Zr(NMe2)4 adsorbed on bare TiN(111), ending in Ti, molecular adsorbate, areal density 0.68 nm⁻² by r²SCAN+rVV10 (remark: the slab's magnetism is unchecked; the slab's magnetism is probably much exaggerated; at best metastable, as a reacted form is lower in r2SCAN+rVV10) → min. d(N–Ti), adsorbate N to surface Ti 2.22 Å, largest Zr-N bond length change upon adsorption 0.191 Å, largest C-H bond length change upon adsorption 0.021 Å, largest C-N bond length change upon adsorption 0.019 Å